{"formula": "zinc oxide", "case": "platinum at the zinc position (Pt_Zn), charge +1, spin 1/2, about Cs symmetry, nucleus: Zn with 4 O at 1.96 to 1.97 Å, 3.51 Å from the atom with the most spin, mean of 2 alike", "xc": "DD-PBE0 on HSE06 geometries", "⁶⁷Zn electric quadrupole coupling e²qQ/h [MHz]": 3.51, "spin density integrated over the atom's Voronoi cell [electrons]": 0.005}
{"formula": "IGZO", "sg": "P2/m", "case": "silicon–vacancy defect pair (Si_Ga–V_Ga), Ga and Zn ordered in rows, charge -1, spin 1/2, about C1 symmetry, nucleus: Zn with 4 O at 1.91 to 2.01 Å, 2.27 Å from the atom with the most spin", "xc": "DD-PBE0 on HSE06 geometries", "remark": "this charge is never the stable one", "⁶⁷Zn electric quadrupole coupling e²qQ/h [MHz]": -15.0, "spin density integrated over the atom's Voronoi cell [electrons]": 0.017}